First-principles data

TaCoSi (Pnma); DFT (r2SCAN); mean energy for a set of vacant lattice sites: 2.76 eV
CoNi6Al (Fm-3m); DFT (r2SCAN); mean energy for a set of vacant lattice sites: 1.69 eV
Ni3PtSi4 (Pm); DFT (r2SCAN); mean energy for a set of vacant lattice sites: 1.08 eV
UAl4 (Imma); DFT (r2SCAN); mean energy for a set of vacant lattice sites: 1.42 eV